Formula & Space group & Functional & Real part of the relative permittivity at 633 nm & Imaginary part of the dielectric function at 633 nm \\
\hline
Au5 Cu3 & No. 123 & r2SCAN meta-GGA & -8.9 & 7.0 \\
Mn2 N1 Rh1 & No. 160 & r2SCAN meta-GGA & -4.9 & 19 \\
C1 Os2 Zr4 & No. 227 & r2SCAN meta-GGA & -2.0 & 27 \\
Ga1 Sc3 Te2 & No. 12 & r2SCAN meta-GGA & 4.7 & 11 \\
Cu8 In3 Y1 & No. 160 & r2SCAN meta-GGA & -12 & 26 \\
Ca1 Ga1 Si1 Sr1 & No. 38 & r2SCAN meta-GGA & 7.9 & 18 \\
Co1 Fe4 Nb1 & No. 216 & r2SCAN meta-GGA & -2.1 & 31 \\
Ta4GeB2As & P-6m2 & r2SCAN meta-GGA & 4.8 & 20 \\